Computed values

When Al$_4$AsSb$_3$ in R3m is calculated with PET-OMat-S (machine-learned potential), the arithmetic mean of the Voigt and Reuss shear moduli is 29.70 GPa, the Young's modulus (Voigt–Reuss–Hill average) is 74.85 GPa, the elastic stiffness constant C$_{11}$ is 95.91 GPa, the elastic stiffness constant C$_{12}$ is 32.72 GPa, the elastic stiffness constant C$_{13}$ is 26.16 GPa and the elastic stiffness constant C$_{33}$ is 106.5 GPa.

When ScInN$_2$ in P4/mmm is calculated with MACE-MPA-0 (machine-learned potential), the arithmetic mean of the Voigt and Reuss shear moduli is 115.4 GPa, the Young's modulus (Voigt–Reuss–Hill average) is 285.4 GPa, the elastic stiffness constant C$_{11}$ is 362.9 GPa, the elastic stiffness constant C$_{12}$ is 75.87 GPa, the elastic stiffness constant C$_{13}$ is 110.8 GPa and the elastic stiffness constant C$_{33}$ is 306.9 GPa.

When TaNiSi$_2$ in Pmn2$_1$ is calculated with MACE-MPA-0 (machine-learned potential), the arithmetic mean of the Voigt and Reuss shear moduli is 47.36 GPa and the Young's modulus (Voigt–Reuss–Hill average) is 132.3 GPa.

We ran SevenNet-0 (machine-learned potential) on VMnNi$_6$ in Pmm2 and found that its arithmetic mean of the Voigt and Reuss shear moduli is 65.08 GPa and its Young's modulus (Voigt–Reuss–Hill average) is 174.9 GPa.

We ran PBE on AlH3 in R-3c and found that its arithmetic mean of the Voigt and Reuss shear moduli is 42.00 GPa, its Young's modulus (Voigt–Reuss–Hill average) is 83.59 GPa, its elastic stiffness constant C$_{11}$ is 70.86 GPa, its elastic stiffness constant C$_{12}$ is -19.01 GPa and its elastic stiffness constant C$_{13}$ is 14.79 GPa.

We ran LDA on SiSn in P6$_3$mc and found that its arithmetic mean of the Voigt and Reuss shear moduli is 43.44 GPa, its Young's modulus (Voigt–Reuss–Hill average) is 106.9 GPa, its elastic stiffness constant C$_{11}$ is 131.1 GPa, its elastic stiffness constant C$_{12}$ is 39.16 GPa, its elastic stiffness constant C$_{13}$ is 26.33 GPa and its elastic stiffness constant C$_{33}$ is 150.2 GPa.

We ran MACE-MPA-0 (machine-learned potential) on Ga$_5$AlAs$_3$Sb$_3$ in P3m1 and found that its arithmetic mean of the Voigt and Reuss shear moduli is 27.59 GPa, its Young's modulus (Voigt–Reuss–Hill average) is 70.78 GPa, its elastic stiffness constant C$_{11}$ is 90.44 GPa, its elastic stiffness constant C$_{12}$ is 38.43 GPa, its elastic stiffness constant C$_{13}$ is 28.77 GPa and its elastic stiffness constant C$_{33}$ is 117.0 GPa.

When Pb$_2$SSe in R$\bar{3}$m is calculated with PBEsol, the arithmetic mean of the Voigt and Reuss shear moduli is 31.42 GPa, the Young's modulus (Voigt–Reuss–Hill average) is 79.57 GPa, the elastic stiffness constant C$_{11}$ is 96.72 GPa, the elastic stiffness constant C$_{12}$ is 29.38 GPa and the elastic stiffness constant C$_{13}$ is 44.20 GPa.

We ran MACE-MPA-0 (machine-learned potential) on Hg$_5$S$_3$Se$_2$ in R3m and found that its arithmetic mean of the Voigt and Reuss shear moduli is 13.49 GPa, its Young's modulus (Voigt–Reuss–Hill average) is 36.70 GPa, its elastic stiffness constant C$_{11}$ is 62.16 GPa, its elastic stiffness constant C$_{12}$ is 37.57 GPa, its elastic stiffness constant C$_{13}$ is 29.58 GPa and its elastic stiffness constant C$_{33}$ is 76.48 GPa.

We ran PET-OMAD-S (machine-learned potential) on TiMoN$_2$ in P$\bar{6}$m2 and found that its arithmetic mean of the Voigt and Reuss shear moduli is 81.39 GPa, its Young's modulus (Voigt–Reuss–Hill average) is 220.5 GPa, its elastic stiffness constant C$_{11}$ is 349.5 GPa, its elastic stiffness constant C$_{12}$ is 249.5 GPa, its elastic stiffness constant C$_{13}$ is 127.1 GPa and its elastic stiffness constant C$_{33}$ is 578.7 GPa.

We ran Stillinger-Weber (force field) on HgZn3Se4 in Cm and found that its arithmetic mean of the Voigt and Reuss shear moduli is 27.29 GPa, its Young's modulus (Voigt–Reuss–Hill average) is 72.10 GPa, its VRH Poisson's ratio is 0.321, its polycrystalline longitudinal sound velocity is 4.098 km/s, its aggregate shear-wave velocity V$_S$ is 2.104 km/s and its Θ$_D$ (elastic) is 243.3 K.

When As3Sb in Pm is calculated with LDA, the arithmetic mean of the Voigt and Reuss shear moduli is 31.78 GPa, the Young's modulus (Voigt–Reuss–Hill average) is 80.06 GPa, the VRH Poisson's ratio is 0.260, the polycrystalline longitudinal sound velocity is 3.945 km/s, the aggregate shear-wave velocity V$_S$ is 2.248 km/s and the Θ$_D$ (elastic) is 262.0 K.

When CdZnO$_2$ in P$\bar{4}$m2 is calculated with PBEsol, the arithmetic mean of the Voigt and Reuss shear moduli is 24.74 GPa, the Young's modulus (Voigt–Reuss–Hill average) is 69.57 GPa, the elastic stiffness constant C$_{11}$ is 170.3 GPa, the elastic stiffness constant C$_{12}$ is 78.55 GPa, the elastic stiffness constant C$_{13}$ is 116.4 GPa and the elastic stiffness constant C$_{33}$ is 148.8 GPa.

We ran PBEsol on Sn₂KAsBr₂ in P-6m2, hexagonal and found that its arithmetic mean of the Voigt and Reuss shear moduli is 12.93 GPa, its Young's modulus (Voigt–Reuss–Hill average) is 34.06 GPa, its elastic stiffness constant C$_{11}$ is 39.37 GPa, its elastic stiffness constant C$_{12}$ is 22.03 GPa, its elastic stiffness constant C$_{13}$ is 25.87 GPa and its elastic stiffness constant C$_{33}$ is 63.00 GPa.

When Ga$_3$AlAs$_3$Bi in Amm2 is calculated with PET-OMAD-S+D3(BJ) (machine-learned potential), the arithmetic mean of the Voigt and Reuss shear moduli is 28.88 GPa, the Young's modulus (Voigt–Reuss–Hill average) is 74.86 GPa, the VRH Poisson's ratio is 0.296, the polycrystalline longitudinal sound velocity is 4.145 km/s, the aggregate shear-wave velocity V$_S$ is 2.231 km/s and the Θ$_D$ (elastic) is 257.2 K.

We ran SevenNet-l3i5 (machine-learned potential) on Ru$_2$FeBi in Fm$\bar{3}$m and found that its arithmetic mean of the Voigt and Reuss shear moduli is 4.49 GPa, its Young's modulus (Voigt–Reuss–Hill average) is 13.34 GPa, its elastic stiffness constant C$_{11}$ is 171.8 GPa, its elastic stiffness constant C$_{12}$ is 151.4 GPa, its elastic stiffness constant C$_{44}$ is 2.40 GPa and its VRH Poisson's ratio is 0.486.

We ran PET-OMat-S (machine-learned potential) on TiNb$_6$N$_7$ in R$\bar{3}$m and found that its arithmetic mean of the Voigt and Reuss shear moduli is 81.56 GPa, its Young's modulus (Voigt–Reuss–Hill average) is 222.6 GPa, its elastic stiffness constant C$_{11}$ is 381.9 GPa, its elastic stiffness constant C$_{12}$ is 168.7 GPa, its elastic stiffness constant C$_{13}$ is 262.2 GPa and its elastic stiffness constant C$_{33}$ is 324.2 GPa.

When La2Ag3Ni3Al4 in Amm2 is calculated with MACE-MPA-0 (machine-learned potential), the arithmetic mean of the Voigt and Reuss shear moduli is 39.52 GPa, the Young's modulus (Voigt–Reuss–Hill average) is 102.9 GPa, the VRH Poisson's ratio is 0.302, the polycrystalline longitudinal sound velocity is 4.565 km/s, the aggregate shear-wave velocity V$_S$ is 2.430 km/s and the Θ$_D$ (elastic) is 306.7 K.

We ran PET-OMAD-S (machine-learned potential) on NbSi$_3$C$_2$Ge$_2$ in Cm and found that its arithmetic mean of the Voigt and Reuss shear moduli is 75.11 GPa, its Young's modulus (Voigt–Reuss–Hill average) is 190.0 GPa, its VRH Poisson's ratio is 0.265, its polycrystalline longitudinal sound velocity is 6.823 km/s, its aggregate shear-wave velocity V$_S$ is 3.857 km/s and its Θ$_D$ (elastic) is 526.9 K.

We ran PET-OMat-S (machine-learned potential) on cubic Ca2Sn in Fm-3m and found that its arithmetic mean of the Voigt and Reuss shear moduli is 20.55 GPa, its Young's modulus (Voigt–Reuss–Hill average) is 50.35 GPa, its elastic stiffness constant C$_{11}$ is 63.42 GPa, its elastic stiffness constant C$_{12}$ is 14.05 GPa, its elastic stiffness constant C$_{44}$ is 18.18 GPa and its VRH Poisson's ratio is 0.225.

We ran PET-OMat-S (machine-learned potential) on TaW2MoC4 in Amm2 and found that its arithmetic mean of the Voigt and Reuss shear moduli is 225.5 GPa, its Young's modulus (Voigt–Reuss–Hill average) is 554.9 GPa, its VRH Poisson's ratio is 0.230, its polycrystalline longitudinal sound velocity is 6.938 km/s, its aggregate shear-wave velocity V$_S$ is 4.107 km/s and its Θ$_D$ (elastic) is 613.6 K.

We ran PET-OMat-S (machine-learned potential) on Sc7InN8 in C2/m and found that its arithmetic mean of the Voigt and Reuss shear moduli is 135.3 GPa and its Young's modulus (Voigt–Reuss–Hill average) is 327.7 GPa.

We ran PET-OMat-S (machine-learned potential) on Fe$_3$TlSe$_3$ in P6$_3$/m and found that its arithmetic mean of the Voigt and Reuss shear moduli is 9.32 GPa, its Young's modulus (Voigt–Reuss–Hill average) is 24.99 GPa, its elastic stiffness constant C$_{11}$ is 32.02 GPa, its elastic stiffness constant C$_{12}$ is 23.55 GPa, its elastic stiffness constant C$_{13}$ is 10.31 GPa and its elastic stiffness constant C$_{33}$ is 94.61 GPa.

When Sn$_3$Ge$_2$C in Imm2 is calculated with PET-OMat-S (machine-learned potential), the arithmetic mean of the Voigt and Reuss shear moduli is 32.70 GPa and the Young's modulus (Voigt–Reuss–Hill average) is 82.34 GPa.